Simulation summary

C15 TaV₂, under biaxial strain of +3% in the (001) plane, other dimensions fixed; DFT (PBEsol); calculated band gap 0.0 eV [experiment: unstrained TaV2 (C-15, Fd-3m): band gap 0 eV (a metal, no gap)]
KAlSi (F4̄3m); DFT (PBEsol) (remark: doubtful: the gap is so narrow that the bands may be inverted); hole mass (harmonic mean over directions) 0.077 m_e
ZrAl2 (P6/mmm); DFT (PBEsol); lowest optical phonon at the zone centre (negative if imaginary) 141.8 cm⁻¹
zincblende ZnS (F4̄3m), 3 GPa; AM05; mean electron effective mass 0.18 electron masses [experiment: ZnS (zincblende, F-43m) at ambient pressure: electron mass 0.34 m_e (average mass at zone centre)]
CaMgSi₂O₆ (R3̄), using the CaMgC₂O₆ cell parameters; DFT (PBEsol); calculated smallest direct gap 5.728 eV
Mg₂PI (R3̄m); PET-OMat-S+D3(BJ) (machine-learned potential); volume 23 Å³ per atom
K₂ICl (P4/mmm); PBE+D3(BJ) (remark: doubtful: it includes the strain energy of another functional's geometry); energy of mixing from KCl and KI in the Fm-3m structure 53.80 meV/atom
Zn₂SeTe (P4̄m2); PBEsol on HSE06 bands with spin–orbit coupling; electron mobility at 300 K (mean over directions) 851.3 cm²/(V s); electron mobility at 300 K (in the basal plane) 828.6 cm²/(V s); electron mobility at 300 K (along c) 896.8 cm²/(V s); electron mobility at 300 K (in the strained plane, on average) 828.6 cm²/(V s); electron mobility at 300 K (normal to the strained plane) 896.8 cm²/(V s); hole mobility at 300 K (mean over directions) 158.2 cm²/(V s)
nickeline (NiAs), under biaxial strain of +2% in the (112̄0) plane; r2SCAN meta-GGA; density of states within about 0.2 eV of the Fermi level 0.466 states/eV per atom; mean Fermi velocity 6.517 10⁵ m/s; Drude plasma energy (mean over directions) 6.568 eV; resistivity times mean free path, ρλ (mean over directions) 8.665 10⁻¹⁶ Ω m²
CuAu-ordered InGaP₂; DFT (PBEsol); bulk modulus 75 GPa
zincblende GaP, 1 GPa; DFT (PBEsol); calculated band gap 1.4 eV [experiment: GaP (F-43m) at ambient pressure: band gap 2.24 eV (300 K)]
HgZnS2 (P3m1); PET-MAD-S 1.6 (machine-learned potential); lowest optical phonon at the zone centre (negative if imaginary) 37.71 cm⁻¹; mean lattice thermal conductivity at 300 K 1.552 W/(m K); lattice thermal conductivity across the c axis at 300 K 1.815 W/(m K); lattice thermal conductivity along the c axis at 300 K 1.024 W/(m K); mean lattice thermal conductivity at 300 K with a single isotope of each element 1.578 W/(m K)
defect chalcopyrite HgAl₂Se₄ (I4̄); HSE06@PBE; calculated band gap 2.4 eV
Al₃InP₄ (P4̄3m); DFT (PBE); calculated band gap 1.8 eV
ScGaAlN₃ (I4mm); DFT (PBEsol); formation energy -1.1 eV per atom
TaNbC₂ (P3̄m1); r2SCAN meta-GGA; lowest optical phonon at the zone centre (negative if imaginary) 93.22 cm⁻¹; resistivity from phonons at 300 K (in the basal plane) 40.47 μΩ cm; resistivity from phonons at 300 K (along c) 20.92 μΩ cm; electron-phonon coupling constant λ 0.633; electrons' mean free path at 300 K 4.007 nm
zincblende InP, under biaxial strain of +1.5% in the (111) plane; DFT (PBEsol); longitudinal speed of sound in a polycrystal 4.691 km/s; transverse speed of sound in a polycrystal 2.614 km/s; elastic Debye temperature 292.6 K [experiment: unstrained InP (F-43m): longitudinal speed of sound 5.16 km/s; unstrained InP (zincblende, F-43m): transverse speed of sound 3.1 km/s (300 K), Debye temperature 321 K (300 K)]
wurtzite CdSe; PBE+D3; calculated band gap 0.6 eV [experiment: band gap 1.7 eV (hexagonal)]
NbWMo₂ (Fm3̄m); PET-MAD-S 1.6 (machine-learned potential); bulk modulus 182 GPa
Al₃P₂Sb (I4̄m2); HSE06@PBE; calculated band gap 1.6 eV
D022 NbAl₃ (I4/mmm); PBE+rVV10L; volume 16 Å³ per atom
TaW₇ (Im3̄m); DFT (PBEsol); Poisson's ratio (Hill average) 0.288; longitudinal speed of sound in a polycrystal 5.178 km/s; transverse speed of sound in a polycrystal 2.823 km/s; elastic Debye temperature 373.0 K
VZr₂CN₂ (I4mm); MACE-MPA-0 (machine-learned potential); formation energy -1.2 eV per atom
CdZnSSe (R3m), using the HgZnSSe cell parameters; DFT (PBEsol); mean distance to the nearest neighbour 2.450 Å; mean distance from the Cd site to its 4 nearest neighbours 2.570 Å
YGa₂ (P6/mmm), 2 GPa; r2SCAN meta-GGA; change in volume -2.361 %
Ta₃Au (Pm3̄n), using the Zr₃Au cell parameters; vdW-DF-C09; density of states within about 0.2 eV of the Fermi level 1.582 states/eV per atom
1T-SnS₂, under biaxial strain of -0.5% in the (0001) plane; PBE+D3(BJ); hole mass (harmonic mean over directions) 0.773 m_e; shear modulus (Hill average) 23.31 GPa; Young's modulus (Hill average) 57.70 GPa; elastic constant C11 130.6 GPa; elastic constant C12 34.25 GPa
Hf₂InC MAX phase (P6₃/mmc); DFT (PBEsol); resistivity at 300 K 12 μΩ cm [experiment: resistivity 55 μΩ cm (211 MAX phase, 300 K)]
HfTa₂CN₂ (P3m1); r2SCAN meta-GGA; formation energy -1.2 eV per atom
BeZn2S3 (P3m1), +3% biaxial strain in the (10-10) plane, other dimensions held; DFT (PBEsol); hole mass (harmonic mean over directions) 0.440 m_e; energy relative to the unstrained cell 17.90 meV/atom; mean in-plane stress, positive in tension 5.308 GPa
D022-TiGa3 (I4/mmm); optB88-vdW; density of states within about 0.2 eV of the Fermi level 0.378 states/eV per atom; mean Fermi velocity 5.420 10⁵ m/s
Cu₂PdH₂ (I4/mmm); PET-MAD-S 1.6 (machine-learned potential); lowest optical phonon at the zone centre (negative if imaginary) 108.1 cm⁻¹